DFT results

Crystal	Symmetry	Case	Method	Surface energy γ [J m⁻²]
(010) NiPtSi2 surface	Pmc2_1	5.9 Å thick	SevenNet-l3i5 (machine-learned potential)	1.80